First-principles data

Cs2InAlBr2Cl4 (I4/mmm) was studied in SevenNet-0+D3(BJ) (machine-learned potential) (remark: doubtful: the cell and its end members may not have kept one structure), where its energy of mixing from Cs2InAlBr6 and Cs2InAlCl6 in the Fm-3m structure equals 2.692 meV/atom.